{"compound": "rhombohedral S₃Se₂Sn₃Te", "space_group": "R3", "method": "r²SCAN+D3(BJ)-ATM+SOC", "formation energy [eV/atom]": -0.42}
{"compound": "orthorhombic MnPt₂", "space_group": "Immm", "method": "DFT (LDA)", "remark": "not the ground state", "net magnetic moment [μB/atom]": 1.13}
{"compound": "LiCdCl3", "space_group": "Pm-3m", "method": "DFT-PBEsol", "bulk modulus [GPa]": 36}
{"compound": "trigonal Br₆HfRu", "space_group": "P3̄1m", "method": "r²SCAN+D3(BJ)", "volume [Å³/atom]": 28.9}
{"compound": "tetragonal Al₂Co₃Ge", "space_group": "P4/mmm", "method": "r²SCAN+SOC", "density of states within about 0.2 eV of the Fermi level [states/eV per atom]": 0.338, "largest spin moment on one atom [μB]": 0.715, "largest orbital moment on one atom, in size [μB]": 0.017}
{"compound": "ZrCu5P", "space_group": "P4/mmm", "method": "DFT-HSE06", "volume [Å³/atom]": 14.7}
{"compound": "tetragonal CdCsP", "space_group": "P4/nmm", "method": "PET-MAD-S 1.6 (machine-learned potential)", "remark": "without LO-TO splitting", "highest zone-center phonon frequency [cm-1]": 234}
{"compound": "monoclinic BiCl₆Rh", "space_group": "C2", "method": "PBEsol+DMFT", "calculated band gap [eV]": 1.76}
{"compound": "rhombohedral NiSnTe₂", "space_group": "R3̄m", "method": "MACE-MPA-0 (machine-learned potential)", "elastic constant C44 [GPa]": 46.59, "Poisson's ratio (Hill average)": 0.303, "longitudinal speed of sound in a polycrystal [km/s]": 3.578, "transverse speed of sound in a polycrystal [km/s]": 1.902, "elastic Debye temperature [K]": 218.5}
{"compound": "monoclinic Cl₂Cs₂H₄K₃Na", "space_group": "C2", "method": "PET-MAD-S 1.6+D3(BJ) (machine-learned potential)", "volume [Å³/atom]": 29.7}
{"compound": "rhombohedral ClCsF₆", "space_group": "R3̄m", "system": "ε_[112̄0] = +2%, uniaxial", "method": "r²SCAN+rVV10", "energy relative to the unstrained cell [meV/atom]": 0.306, "uniaxial stress, positive in tension [GPa]": 0.284}
{"compound": "trigonal BaBr₆Ca₂", "space_group": "P3̄1m", "system": "ε_[0001] = -1.2%, uniaxial", "method": "DFT-PBEsol", "remark": "without LO-TO splitting", "highest zone-center phonon frequency [cm-1]": 209}